Crystal; Space group; Case; Functional; Remark; Result
CrMn2Ru; Fm-3m; on the lattice of CrMn2Ni; r2SCAN+rVV10; doubtful: a control may not isolate what it is meant to, or may not be quite as described; "density of states within about 0.2 eV of the Fermi level 1.608 states/eV per atom; mean Fermi velocity 2.873 10⁵ m/s; spin polarisation near the Fermi level -18.49 %; largest spin moment on one atom 3.158 μB"
zinc cadmium oxide ZnCdO2; P4/mmm; +3.6% [001] uniaxial strain; PBEsol+U; -; "density of states within about 0.2 eV of the Fermi level 0.065 states/eV per atom; energy relative to the unstrained cell 5.988 meV/atom; uniaxial stress, positive in tension 4.632 GPa"